Simulation summary

We ran TASK on r²SCAN geometries on the antiphase boundary with (110) as its boundary plane in ZnTe in F-43m (after in-plane rigid-body translation from the ideal structure, 3% compressive strain normal to the plane, including work against the constant stress, fault spacing 30 Å) (remark: not checked against measurements) and found that its calculated bandgap narrowing is 1.557 eV, its valence band maximum relative to that of the perfect crystal is 0.641 eV and its E_CBM − E_CBM(perfect crystal) is -0.916 eV.
When the (111) coherent twin boundary in InAs in F-43m (rotational twin, periodic images 36 Å apart) is calculated with DFT (r2SCAN) (remark: not checked against measurements; a shift away from the gap comes only from the repetition), the calculated bandgap narrowing is -0.004 eV, the valence band maximum relative to that of the perfect crystal is 0.005 eV and the E_CBM − E_CBM(perfect crystal) is 0.009 eV.